Computed values

We ran DFT (r2SCAN) on gold in an interstitial position (Au$_{i}$) in rutile TiO$_{2}$ and found that its distance from the Au atom to its nearest neighbour, O (charge +5) is 1.95 Å, its distance from the Au atom to its nearest neighbour, O (charge +3) is 1.95 Å and its distance from the Au atom to its nearest neighbour, O (charge +1) is 1.98 Å.
We ran DD-RSH-CAM on gold replacing zirconium (Au$_{Zr}$) in HfZrO$_{4}$ (Cmmm) and found that its distance from the Au atom to its nearest neighbour, O (charge -3) is 2.00 Å and its displacement of the Au atom from the lattice site (charge -3) is 1.09 Å.
We ran DD-RSH-CAM on gold replacing indium (Au$_{In}$) in ZnInGaO$_{4}$ (R3m) and found that its distance from the Au atom to its nearest neighbour, O (charge +2) is 2.00 Å, its displacement of the Au atom from the lattice site (charge +2) is 0.01 Å, its distance from the Au atom to its nearest neighbour, O (charge +1) is 2.01 Å, its displacement of the Au atom from the lattice site (charge +1) is 0.01 Å, its distance from the Au atom to its nearest neighbour, O (charge 0) is 2.02 Å and its displacement of the Au atom from the lattice site (charge 0) is 0.01 Å.